Zn impurity in the coherent twin boundary (Σ3 [1-10](111) symmetric tilt) of FCC Ir, solute concentration per unit boundary area: 1.3 nm⁻²; DFT-r2SCAN (remark: this method missed its lab check); segregation energy from its most stable site in bulk Ir (negative if bound) (most stable site): -0.20 eV